DFT results

DFT (PBEsol) run on Ga₂AlN₃ (space group P3m1, no. 156), uniaxial strain ∥ [112̄0]: -3%, transverse dimensions constant finished: average distance from each atom to its closest neighbor = 1.901 Å, shortest Al–neighbor distance in the first coordination shell = 1.884 Å, longest center-to-vertex distance in the Al coordination polyhedron = 1.899 Å
DFT (PBE) run on beta-silicon nitride, uniaxial strain ∥ [11̄00]: -3%, transverse dimensions constant finished: average distance from each atom to its closest neighbor = 1.725 Å, shortest N–neighbor distance in the first coordination shell = 1.718 Å, longest center-to-vertex distance in the N coordination polyhedron = 1.739 Å
PBE+D3(BJ) run on Cu₂SbBr (space group P3m1, no. 156), at the lattice parameters of Cu₂AsBr finished: average distance from each atom to its closest neighbor = 2.391 Å, average Sb-site bond length (first coordination sphere) = 2.459 Å
DFT (PBE) run on Bi₂Te₃ (bismuth telluride), nanosheet finished: average distance from each atom to its closest neighbor = 3.123 Å, vertical height h between the lowest and highest atoms = 7.566 Å, lattice constant a = 4.431 Å, ⟨d⟩ from the Bi site to its 6 NNs = 3.185 Å
DFT (PBE) run on In₃SbAs₂ (space group P3m1, no. 156) finished: average distance from each atom to its closest neighbor = 2.700 Å, lattice constant a = 4.469 Å, unit cell dimension c = 10.96 Å, ⟨d⟩ from the In site to its 4 NNs = 2.739 Å
DFT (PBEsol) run on AlN (aluminum nitride), nanosheet, uniaxial Δa/a0 = +1.6% at fixed transverse dimensions, with a the shortest lattice vector finished: average distance from each atom to its closest neighbor = 1.811 Å, vertical height h between the lowest and highest atoms = 0.000 Å, shortest N–neighbor distance in the first coordination shell = 1.811 Å, longest center-to-vertex distance in the N coordination polyhedron = 1.815 Å
DFT (PBE) run on AlInO3 (space group R-3c), +2% biaxial strain in the (0001) plane, other dimensions held finished: average distance from each atom to its closest neighbor = 1.994 Å, shortest Al–neighbor distance in the first coordination shell = 1.963 Å, longest center-to-vertex distance in the Al coordination polyhedron = 1.963 Å
DFT (PBE) run on Na₂SeO₄ (sodium selenate) (space group Fddd, no. 70), at the lattice parameters of Na₂SO₄ finished: average distance from each atom to its closest neighbor = 1.844 Å, ⟨d⟩ from the Se site to its 4 NNs = 1.668 Å
DFT (PBEsol) run on In₂GeSiO₇ (space group Cm, no. 8), (001) plane strained biaxially by -3%, remaining dimensions unchanged finished: average distance from each atom to its closest neighbor = 1.757 Å, shortest In–neighbor distance in the first coordination shell = 2.042 Å, longest center-to-vertex distance in the In coordination polyhedron = 2.261 Å
DFT (PBE) run on MgS (magnesium sulfide) (space group Fm3̄m, no. 225), at the lattice parameters of MgSe finished: average distance from each atom to its closest neighbor = 2.752 Å, ⟨d⟩ from the S site to its 6 NNs = 2.752 Å
DFT (PBE) run on Au₅Bi (space group R32, no. 155) (remark: doubtful) finished: average distance from each atom to its closest neighbor = 2.913 Å, unit cell dimension c = 13.97 Å
DFT (PBE) run on In₆PAs₄Sb (space group R3, no. 146), uniaxial strain ∥ [11̄00]: +1%, transverse dimensions constant finished: average distance from each atom to its closest neighbor = 2.665 Å, shortest As–neighbor distance in the first coordination shell = 2.684 Å, longest center-to-vertex distance in the As coordination polyhedron = 2.715 Å